Calculated properties

compound & symmetry & case & method & remark & result \\
\hline
LaNb$_{8}$O$_{14}$(110) surface & No. 55 & - & the study of adsorption in HSE06 (starting from r2SCAN's structures) & - & adsorption energy of H by HSE06 -0.99 eV \\
Mo$_{3}$N$_{2}$(10-11) surface & No. 166 & - & the study of adsorption in HSE06 (starting from r2SCAN's structures) & - & adsorption energy of H by HSE06 -1.212 eV \\
Cd$_{2}$GeS$_{4}$(101) surface & No. 121 & - & the study of adsorption in HSE06 (starting from r2SCAN's structures) & - & adsorption energy of H by HSE06 1.06 eV \\
V$_{2}$B$_{3}$(111) surface & No. 63 & - & the study of adsorption in HSE06 (starting from r2SCAN's structures) & - & adsorption energy of H by HSE06 -0.926 eV \\
CaLaIr$_{4}$Ga$_{4}$(001) surface & No. 123 & - & the study of adsorption in HSE06 (starting from r2SCAN's structures) & - & adsorption energy of H by HSE06 -0.28 eV; adsorption energy of S by HSE06 -1.141 eV; adsorption energy of H less that of S by HSE06 0.86 eV \\
Bi$_{6}$MoO$_{12}$(11-20) surface & No. 148 & - & the study of adsorption in HSE06 (starting from r2SCAN's structures) & - & adsorption energy of H by HSE06 -0.45 eV \\
Zr$_{3}$S$_{4}$(001) surface & No. 12 & - & the study of adsorption in HSE06 (starting from r2SCAN's structures) & - & adsorption energy of H by HSE06 0.38 eV \\
ZrNbW(011) surface & No. 74 & - & the study of adsorption in HSE06 (starting from r2SCAN's structures) & - & adsorption energy of H by HSE06 -1.27 eV \\
NbPSe(010) surface & No. 71 & - & the study of adsorption in HSE06 (starting from r2SCAN's structures) & - & adsorption energy of H by HSE06 -0.38 eV \\
HfZrO(011) surface & No. 14 & slab: large & the study of adsorption in HSE06 (starting from r2SCAN's structures) & - & adsorption energy of H by HSE06 -0.84 eV \\
rhombohedral NiS(02-21) surface & - & - & the study of adsorption in HSE06 (starting from r2SCAN's structures) & - & adsorption energy of H by HSE06 -0.47 eV; adsorption energy of CO by HSE06 -0.917 eV; adsorption energy of H less that of CO by HSE06 0.45 eV \\
CaZn2P2 & P-3m1 & (10-11) surface, slab: large & the study of adsorption in HSE06 (starting from r2SCAN+rVV10's structures) & at this coverage & adsorption energy of H by HSE06 1.45 eV \\
Ag6AuSn & Pmm2 & (100) surface & the study of adsorption in HSE06 (starting from r2SCAN+rVV10's structures) & - & adsorption energy of H by HSE06 0.15 eV \\
Cd$_{2}$SiS$_{4}$(001) surface & No. 82 & slab: large & the study of adsorption in HSE06 (starting from r2SCAN's structures) & - & adsorption energy of H by HSE06 0.37 eV \\
Cd$_{2}$GeSe$_{4}$(001) surface & No. 82 & slab: large & the study of adsorption in HSE06 (starting from r2SCAN's structures) & - & adsorption energy of H by HSE06 0.71 eV \\
TiV$_{8}$(110) surface & No. 139 & - & the study of adsorption in HSE06 (starting from r2SCAN's structures) & - & adsorption energy of H by HSE06 -1.05 eV; adsorption energy of OH by HSE06 -2.046 eV; adsorption energy of H less that of OH by HSE06 1.00 eV \\
half-Heusler TiNiSb(111) surface & - & - & the study of adsorption in HSE06 (starting from r2SCAN's structures) & - & adsorption energy of H by HSE06 -1.03 eV; adsorption energy of Cl by HSE06 -2.40 eV; adsorption energy of H less that of Cl by HSE06 1.37 eV \\
LiCuSb(111) surface & No. 216 & - & the study of adsorption in HSE06 (starting from r2SCAN's structures) & on one of two sides that nearly tie & adsorption energy of H by HSE06 -0.32 eV \\
beta-TiCu$_{3}$(021) surface & - & - & the study of adsorption in HSE06 (starting from r2SCAN's structures) & - & adsorption energy of H by HSE06 -0.81 eV \\
BaZnB$_{2}$O$_{5}$(001) surface & No. 5 & - & the study of adsorption in HSE06 (starting from r2SCAN's structures) & - & adsorption energy of H by HSE06 1.53 eV \\
Pd5Sn7 & C2 & (001) surface & the study of adsorption in HSE06 (starting from r2SCAN's structures) & - & adsorption energy of H by HSE06 0.07 eV; adsorption energy of CO by HSE06 -0.725 eV; adsorption energy of H less that of CO by HSE06 0.80 eV \\
Hf$_{3}$AlN(130) surface & No. 63 & - & the study of adsorption in HSE06 (starting from r2SCAN's structures) & - & adsorption energy of H by HSE06 -1.33 eV \\
Ca2AuSi2 & C2/m & (10-1) surface & the study of adsorption in HSE06 (starting from r2SCAN's structures) & - & adsorption energy of H by HSE06 -0.515 eV; adsorption energy of CO by HSE06 -1.23 eV; adsorption energy of H less that of CO by HSE06 0.71 eV \\
Pd$_{5}$S$_{2}$(100) surface & No. 15 & - & the study of adsorption in HSE06 (starting from r2SCAN's structures) & - & adsorption energy of H by HSE06 -0.31 eV; adsorption energy of S by HSE06 -0.275 eV; adsorption energy of H less that of S by HSE06 -0.03 eV \\
Ir$_{2}$ZrSi(110) surface & No. 62 & - & the study of adsorption in HSE06 (starting from r2SCAN's structures) & - & adsorption energy of H by HSE06 -1.003 eV \\
MAX-phase Zr$_{2}$GaC(10-10) surface & - & - & the study of adsorption in HSE06 (starting from r2SCAN's structures) & - & adsorption energy of H by HSE06 -0.841 eV \\
LiRh$_{4}$Al$_{3}$(114) surface & No. 139 & - & the study of adsorption in HSE06 (starting from r2SCAN's structures) & - & adsorption energy of H by HSE06 -0.77 eV; adsorption energy of S by HSE06 -1.613 eV; adsorption energy of H less that of S by HSE06 0.84 eV \\
LaPd$_{2}$In(10-13) surface & No. 194 & - & the study of adsorption in HSE06 (starting from r2SCAN's structures) & - & adsorption energy of H by HSE06 -0.53 eV; adsorption energy of S by HSE06 -2.478 eV; adsorption energy of H less that of S by HSE06 1.95 eV \\
ZrIn$_{2}$Ga(101) surface & No. 139 & - & the study of adsorption in HSE06 (starting from r2SCAN's structures) & - & adsorption energy of H by HSE06 -0.095 eV \\
CuSn$_{2}$Sb$_{3}$(11-1) surface & No. 9 & - & the study of adsorption in HSE06 (starting from r2SCAN's structures) & at this coverage & adsorption energy of H by HSE06 -0.01 eV \\
Tb4Ru3Cu & P4/mmm & (112) surface & the study of adsorption in HSE06 (starting from r2SCAN's structures) & - & adsorption energy of H by HSE06 -1.28 eV; adsorption energy of CH3 by HSE06 -0.24 eV; adsorption energy of H less that of CH3 by HSE06 -1.04 eV \\
Mo$_{15}$Se$_{19}$(10-14) surface & No. 167 & - & the study of adsorption in HSE06 (starting from r2SCAN's structures) & - & adsorption energy of H by HSE06 0.22 eV \\